Simulation summary

MgNiF6 (space group R-3m); r2SCAN+U+rVV10; electron density-of-states effective mass: 5.7 m_e; 300 K effective density of conduction-band states NC: 3.4e+20 per cm³; gap to the next-higher conduction band: 0.00 eV; hole mass: 9.9 m_e; hole DOS effective mass: 8.3 m_e; Nv at room temperature: 6e+20 per cm³
C11H10ClNO2S (space group P-1); r2SCAN+rVV10; electron density-of-states effective mass: 6.3 m_e; 300 K effective density of conduction-band states NC: 4e+20 per cm³; gap to the next-higher conduction band: 0.02 eV; hole mass: 3.9 m_e; hole DOS effective mass: 7.4 m_e; Nv at room temperature: 5e+20 per cm³
NbHSe2 (space group R3m); r2SCAN+rVV10; electron density-of-states effective mass: 2.1 m_e; 300 K effective density of conduction-band states NC: 7.7e+19 per cm³; gap to the next-higher conduction band: 0.78 eV; hole mass: 1.1 m_e; hole DOS effective mass: 2.7 m_e; Nv at room temperature: 1.1e+20 per cm³
double perovskite Ca2MgWO6; r²SCAN; electron density-of-states effective mass: 1.9 m_e; 300 K effective density of conduction-band states NC: 6.8e+19 per cm³; gap to the next-higher conduction band: 0.00 eV; hole mass: 11 m_e; hole DOS effective mass: 14 m_e; Nv at room temperature: 1.4e+21 per cm³
Rb2PuI2Br4 (space group C2/m); r2SCAN+rVV10; electron density-of-states effective mass: 8.3 m_e; 300 K effective density of conduction-band states NC: 6e+20 per cm³; CB1–CB2 separation within the CBM spin channel: 0.22 eV; hole mass: 2.7 m_e; hole DOS effective mass: 3.8 m_e; Nv at room temperature: 1.9e+20 per cm³
CsAuNpTe3 (space group Cmcm); r2SCAN+rVV10; electron density-of-states effective mass: 7.1 m_e; 300 K effective density of conduction-band states NC: 4.7e+20 per cm³; CB1–CB2 separation within the CBM spin channel: 0.00 eV; hole mass: 1.2 m_e; hole DOS effective mass: 3.2 m_e; Nv at room temperature: 1.5e+20 per cm³
SrFe(AsO4)2 (space group C2/m); r2SCAN+U; electron density-of-states effective mass: 11 m_e; 300 K effective density of conduction-band states NC: 9.4e+20 per cm³; CB1–CB2 separation within the CBM spin channel: 1.52 eV; hole mass: 3.8 m_e; hole DOS effective mass: 6.3 m_e; Nv at room temperature: 4e+20 per cm³
EuHP4O12 (space group P-1); r²SCAN; electron density-of-states effective mass: 12 m_e; 300 K effective density of conduction-band states NC: 1.1e+21 per cm³; CB1–CB2 separation within the CBM spin channel: 0.00 eV; energy separation to the opposite-spin conduction band minimum: 3.80 eV; hole DOS effective mass: 15 m_e; Nv at room temperature: 1.5e+21 per cm³
KLi2Sc3S6 (space group C2/m); r²SCAN; electron density-of-states effective mass: 1.1 m_e; 300 K effective density of conduction-band states NC: 3e+19 per cm³; gap to the next-higher conduction band: 0.25 eV; hole mass: 0.75 m_e; hole DOS effective mass: 1.3 m_e; Nv at room temperature: 3.7e+19 per cm³
orthorhombic CsClO4; r²SCAN; electron density-of-states effective mass: 0.55 m_e; 300 K effective density of conduction-band states NC: 1e+19 per cm³; gap to the next-higher conduction band: 0.86 eV; hole mass: 47 m_e; hole DOS effective mass: 37 m_e; Nv at room temperature: 5.7e+21 per cm³
Zn2MnBr6 (space group Ibam); r2SCAN+U+rVV10; electron density-of-states effective mass: 0.39 m_e; 300 K effective density of conduction-band states NC: 6.1e+18 per cm³; CB1–CB2 separation within the CBM spin channel: 0.54 eV; hole mass: 4.4 m_e; hole DOS effective mass: 3.6 m_e; Nv at room temperature: 1.7e+20 per cm³
Mg4MnSe5 (space group C2/m); r²SCAN; electron density-of-states effective mass: 0.58 m_e; 300 K effective density of conduction-band states NC: 1.1e+19 per cm³; CB1–CB2 separation within the CBM spin channel: 0.42 eV; hole mass: 0.90 m_e; hole DOS effective mass: 2.0 m_e; Nv at room temperature: 6.9e+19 per cm³